Computed values

With PBE0-D3(BJ) on r²SCAN+rVV10 geometries, we obtain for one Ne atom in amorphous SiO2 (at one cell's bottleneck, in a ring of 6 Si and 6 O atoms, centred 2.3 Å from the nearest atom of the undisturbed glass, closest contact Ne to O 2.51 Å) (remark: not checked against measurements; a learned potential made the glass) a barrier to permeation (highest point of the easiest path through the glass, relative to the free gas) of 0.41 eV and a barrier to diffusion (highest point of the easiest path through the glass, relative to the lowest site) of 0.51 eV.
With r²SCAN+rVV10, we obtain for Ca/Hf co-doped rocksalt GaN with 25% Ca and 25% Hf on the cation sites (zero stress, one Ga24Ca12Hf12N48 special quasirandom structure (SQS)) (remark: this method missed its lab check) an energy relative to the wurtzite phase of 123.6 meV per formula unit.
Calculations on the gas-phase ion-pair formation e⁻ + SiH2FBr → SiH2F⁺ + Br⁻ + e⁻ with ωB97M-V//ωB97X-D3(BJ) (remark: not checked against measurements) yield a thermochemical threshold energy at 0 K of 8.84 eV.
Calculations on Ga in an interstitial position (Ga_i) in magnesium monoxide (MgO) (No. 225) (in the lowest-lying minimum on its diffusion path) with hybrid DFT (HSE06) (remark: a rival form or path lies close; not checked against measurements) yield a relaxation volume (charge +3, Fermi level at the valence band top) of 30.2 Å³ and a relaxation volume (charge +3, Fermi level at the conduction band bottom) of 61.1 Å³.
With PBEsol + a Boltzmann size-effect model, we obtain for L12 TaRh3 (Pm-3m) (averaged over orientations, single crystal with fully diffuse surfaces) (remark: not checked against measurements; its bulk resistivity comes from a calculation that missed its lab check) a thin-film resistivity at 295 K (5 nm thick) of 17.3 μΩ cm, a thin-film resistivity at 295 K (10 nm thick) of 12.9 μΩ cm, a thin-film resistivity at 295 K (20 nm thick) of 10.4 μΩ cm and a thin-film resistivity at 295 K (50 nm thick) of 8.87 μΩ cm.
With r²SCAN with semicore states, we obtain for an O atom (bonded to 2 In, 1 Ga and 1 Zn at 1.85 to 2.31 Å) in amorphous indium gallium zinc oxide with an atomic ratio of In:Ga:Zn = 2:1:1 (undefected host, quenched structure no. 4) (remark: such values missed their lab check; a learned potential made the glass; the sign means little, as η is near 1) a quadrupole coupling C_Q of ¹⁷O of -2.16 MHz.
Calculations on aqueous [Cu(C2H3N3)(H2O)2]⁺ (distorted T-shaped, singlet, ligand bound by 1 ring N, protonated at ring N; ligand, in any protonation state: 1,2,4-triazole) with B3LYP-D4/C-PCM with no outer waters yield a bond length from Cu to the ligand's ring N of 1.914 Å, a shortest bond length from Cu to water of 1.984 Å and a longest bond length from Cu to water of 2.273 Å.
Calculations on SiO2/Si(001) interface with a nearby oxygen vacancy (a-SiO2, 3.1 Å from interface 2, 2-Si-bonded site, EF at Si VBM, chemical potential from the O2 molecule) with hybrid DFT (HSE06) (remark: one site in one model; probably a metastable form; the defect moves or rebonds away from this site; not converged with the cell's size; not checked against measurements) yield a formation energy (charge +2) of 7.19 eV.
With transition-state theory on r²SCAN+rVV10, we obtain for the reaction Mo(PhEt)2 → C16H19Mo* + H* (by C-H scission; Mo(PhEt)2 = bis(ethylbenzene)molybdenum) at a full inhibitor layer of bis(dimethylamino)dimethylsilane (bound by SiMe2(NMe2)2 → SiC6H17N2* + ½ H2; 2.0 per nm²), less one molecule per cell, on clean Mo(110) surface (10 Pa gas pressure, 1.54 nm² cell) (remark: not checked against measurements; a spectator ligand has slipped on or left its metal; a structure isn't fully relaxed; with estimated vibrations) a log10 of the reaction probability per collision (250 °C) of 0.0.
With HSE06 on r²SCAN geometries, we obtain for an O atom (bonded to 3 Ga and 1 Zn; 3.23 Å from the defect) at interstitial H (charge -1; as a hydroxyl; nearest metals Ga at 2.5 Å, Zn at 2.7 Å, In at 3.0 Å, In at 3.2 Å and Zn at 3.6 Å) in amorphous InGaZnO4 (remark: such values missed their lab check; a learned potential made the glass; metals trap two of the electrons, and in HSE06 such forms are almost never as stable as charge +1; includes a lasting rearrangement of the glass) a quadrupole coupling C_Q of ¹⁷O of 2.33 MHz.
Calculations on gaseous RuH4 (name: ruthenium tetrahydride) with r²SCAN-D4//ωB97X-D3(BJ) (remark: not checked against measurements) yield a vertical ionization energy of 8.71 eV, an adiabatic ionization energy (the cation is rearranged) of 8.16 eV, a vertical electron affinity of 0.37 eV, an adiabatic electron affinity of 0.88 eV and an anion vertical detachment energy of 1.94 eV.
With transition-state theory on PBE0-D3(BJ)//ωB97M-V, we obtain for the gas-phase reaction Mo(NtBu)2(OtBu)2 → Mo(NtBu)2(OH)(OtBu) + Me2C=CH2 (remark: not checked against measurements) a log10 of the high-pressure rate constant in s⁻¹ (200 °C) of -10.3, a log10 of the high-pressure rate constant in s⁻¹ (300 °C) of -6.0 and a log10 of the high-pressure rate constant in s⁻¹ (400 °C) of -3.0.
Calculations on substitutional vanadium (V_Mo) in free-standing ML 2H-MoS2 at 2% tensile biaxial strain with rev-vdW-DF2 (remark: not checked against measurements) yield a formation energy when neutral (from bcc V and bcc Mo) of 0.19 eV.
With HSE06 ΔSCF on r²SCAN geometries, we obtain for an O atom (neighbours Ga at 1.89 Å (which has 5 O), In at 2.06 Å (6 O), In at 2.25 Å (5 O)) in amorphous indium gallium zinc oxide with an atomic ratio of In:Ga:Zn = 2:2:1 (undefected host, quenched structure no. 6) (remark: not checked against measurements; a learned potential made the glass) a core-level O 1s binding-energy shift (relative to its element's mean in the defect-free film) of -0.24 eV.
Calculations on Mg3Cd (P63/mmc) (r2SCAN structure) with r²SCAN + Boltzmann transport with a constant mean free path (remark: this method missed its lab check; the bands' parts of the mean Hall coefficient nearly cancel, so unequal scattering could change even its sign) yield an apparent carrier density from the size of the mean Hall coefficient at 295 K of 2.80 ×10²² cm⁻³ and a Hall mobility at 295 K per nm of mean free path of 1.57 cm²/(V s).
Calculations on the ligand transfer F* + HCl → Cl* + HF, which hands Cl to a top La atom (originally bonded to 9 F) on LaF3(0001) slab (1.33 nm² slab cell) with HSE06-D3(BJ)//r²SCAN+rVV10 (remark: not checked against measurements) yield an adsorption energy before reaction (negative if bound) of -0.55 eV, a reaction energy (from the separated reactants to the separated products) of -0.30 eV, a reaction energy (from the separated reactants to the adsorbed products, before desorption) of -0.77 eV and a desorption energy of the gaseous product of 0.46 eV.
With RPBE on rescaled PBEsol geometries, we obtain for the step along [001] on the (110) surface of Ta (Im-3m) (unreconstructed, one layer high, from the vicinal (210) surface with terraces 7.0 Å wide) (remark: the same calculation in r2SCAN+rVV10 missed its lab check) a step formation energy per period of 412 meV and a step formation energy per length of 123.3 meV/Å.
With transition-state theory on HSE06-D3(BJ)//r²SCAN+rVV10, we obtain for the reaction O-H* + (O)2MoF4* → (O)3MoF3* + HF (later ligand exchange; following O-H* + MoF6 → O-MoF5* + HF and then O-H* + O-MoF5* → (O)2MoF4* + HF; the grafted Mo is bonded to two O and one OH of the surface) on hydroxylated α-Al2O3(0001), with 15.3 bridging OH per nm² (1.37 nm² cell) (remark: r2SCAN+rVV10 missed its lab check on barriers; the products lie above the transition state) a log10 of the rate constant of crossing the barrier in s⁻¹ (100 °C) of 3.8, a log10 of the rate constant of crossing the barrier in s⁻¹ (200 °C) of 5.7, a log10 of the rate constant of crossing the barrier in s⁻¹ (300 °C) of 7.0 and a log10 of the rate constant of crossing the barrier in s⁻¹ (400 °C) of 7.9.
With transition-state theory on ωB97M(2)//PBE0-D3(BJ), we obtain for the gas-phase reaction MoBr4 + SiH4 → MoHBr3 + SiH3Br (remark: not checked against measurements; oxidative addition wasn't searched) a log10 of the rate per molecule in s⁻¹ under 100 Pa of the co-reactant (200 °C) of -7.6, a log10 of the rate per molecule in s⁻¹ under 100 Pa of the co-reactant (300 °C) of -5.6 and a log10 of the rate per molecule in s⁻¹ under 100 Pa of the co-reactant (400 °C) of -4.2.
Calculations on the coincidence interface of tetragonal MoSi2(110) with N-terminated wurtzite AlN(000-1) (domain-matched at 4:9 surface unit cells, 0.1° twist, AlN carrying strains of -2.8% and -3.1%) with DFT (r2SCAN) (remark: not checked against measurements; an idealized interface; a lower structure may exist) yield a work of cleaving inside the MoSi2, leaving its interfacial layer attached of 3.26 J/m².
Calculations on gaseous SiCl2(NHMe2) (name: dichloro(dimethylamine)silicon) with r²SCAN-D4//ωB97X-D3(BJ) (remark: not checked against measurements) yield a vertical ionization energy of 8.04 eV, an adiabatic ionization energy of 7.22 eV, an adiabatic electron affinity (the anion is in loosely held pieces) of 0.48 eV and an anion vertical detachment energy (the anion is in loosely held pieces) of 2.64 eV.
Calculations on one Ar atom in Al3O3N (amorphous) (in the bottleneck ring (6 Al, 2 N, 4 O) of one supercell, centered 0.66 Å from the nearest atom of the undistorted network, nearest contact 2.27 Å (Ar–Al)) with r²SCAN+rVV10 (remark: not checked against measurements; a learned potential made the glass; bonds of the glass change) yield a barrier to permeation (highest point of the easiest path through the glass, relative to the free gas) of 5.60 eV, a barrier to diffusion (highest point of the easiest path through the glass, relative to the lowest site) of 3.37 eV and a zero-point correction to the barrier to permeation of 0.04 eV.
With BEEF-vdW on rescaled rev-vdW-DF2 geometries, we obtain for hydrogen interstitial in the subsurface region of Ir(111) (H coverage 10.3 atoms/nm² (6 per cell), most weakly bound atom at its most stable subsurface site within 2.15 Å of the surface, the rest staying adsorbed) (remark: the same calculation in rev-vdW-DF2 missed its lab check on pure metals; metastable, as a structure with another adatom moved lies lower) an energy relative to H on the surface of 1.37 eV.
With r²SCAN+rVV10//rev-vdW-DF2, we obtain for the reaction Al(hfac)(CH3)* → Al(CH3)* + hfac* on Rh(111) (hfac: hexafluoroacetylacetonate) (remark: this method puts whole depositions too far uphill; the slab's lower magnetic state isn't used) a reaction energy (each species adsorbed separately) of 1.19 eV.
Calculations on the reaction Hf(OiPr)4 → Hf(OiPr)3* + OiPr* (Hf(OiPr)4 = tetraisopropoxohafnium) at a full inhibitor layer of butanethiol (bound by BuSH → C4H9* + S* + ½ H2; 2.7 per nm²) on bare W(110) (1.48 nm² cell, gas at 10 Pa) with transition-state theory on r²SCAN+rVV10 (remark: not checked against measurements; an unconfirmed saddle; the inhibitors move aside, over an unknown barrier; the product can fall back, so it assumes a further step that takes 1 s; with estimated vibrations) yield a log10 of the net rate per site in s⁻¹, ignoring competing reactions (150 °C) of -7.7, a log10 of the net rate per site in s⁻¹, ignoring competing reactions (250 °C) of -8.7 and a log10 of the net rate per site in s⁻¹, ignoring competing reactions (350 °C) of -10.3.
Calculations on wurtzite AlN with Ca on 8.33% of the cation sites and Ti on 8.33% of the cation sites ((0001) film at -1% biaxial strain, one quasi-random Al40Ca4Ti4N48 cell, single domain) with DFT (r2SCAN) (remark: the same calculation in r2SCAN+rVV10 missed its lab check) yield a piezoelectric constant d33,f of a clamped film (along its normal) of 4.37 pm/V.
Calculations on the second transition state for Si-N bond cleavage in the silicon nitride cluster model Si(NH2)2F-NHSiH3 by HF in water (2 further explicit waters, etchant at 1 mol/L, associative path; at this point: Si-O forms and 2 H transfers) with B3LYP-D4/C-PCM yield a Si-N distance (bond to the leaving group) of 1.772 Å, a magnitude of the imaginary frequency of 954 cm-1, a Si-O distance (forming bond) of 2.045 Å and an angle between the forming bond and the bond to the leaving group of 173 degrees.
Calculations on the reaction 3 Ir(acac)(CO)2(g) + SiHCl3(g) + H2(g) → Ir3Si(s) + 3 CH3C(O)CHCCH2(g) + 3/2 CO2(g) + 9/2 CO(g) + 3 HCl(g) + 3/2 H2O(g) (acac: acetylacetonate) with optB88-vdW//rev-vdW-DF2 (remark: this method missed its lab check, putting depositions too far uphill) yield an electronic reaction energy of 9.20 eV, a reaction free energy with each gas at 1 bar (200 °C) of 2.21 eV, a reaction free energy with each gas at 1 bar (300 °C) of 0.89 eV and a reaction free energy with each gas at 1 bar (400 °C) of -0.43 eV.
With ωB97X-D3(BJ), we obtain for the reactant complex of the gas-phase protolysis Ru(C2H5)Cp(CO)2 + HCOOH → Ru(C2H5)(HCOO)(CO)2 + CpH (singlet) a Ru-C distance (bond that the reaction breaks) of 2.24 Å, a Ru-C Mayer bond order (bond that the reaction breaks) of 1.92, a H-O distance (bond that the reaction breaks) of 0.98 Å, a H-O Mayer bond order (bond that the reaction breaks) of 0.90, a Ru-O distance (bond that the reaction forms) of 3.59 Å and a Ru-O Mayer bond order (bond that the reaction forms) of 0.00.
Calculations on the unimolecular decomposition of RuBr2(CO)3(g) to RuBr(CO)3(g) and Br(g) with ωB97M-V//ωB97X-D3(BJ) (remark: not checked against measurements) yield a bond dissociation energy at 0 K of 2.31 eV.
With DFT (LDA), we obtain for TiO2 in the rutile structure with Ge occupying 6 of the Ti sites in 8 formula units (single SQS, relaxed to zero stress) (remark: not checked against measurements) an energy relative to 0.25 rutile TiO2 + 0.75 rutile GeO2 of 73.9 meV per formula unit.
Calculations on a Si vacancy near the interface of pseudomorphic Si0.5Ge0.5 on Si(001) (2.0 Å into the Si from interface 1, at a site bonded to 4 Si) with HISS (remark: one site in one model; one charge is only metastable; a nearby site is lower; a lower state of another sort isn't counted; the same calculation in HSE06 missed its lab check) yield a transition level above valence band of Si0.5Ge0.5 (+2/+1) of -0.37 eV and a transition level above valence band of Si0.5Ge0.5 (+1/0) of -0.05 eV.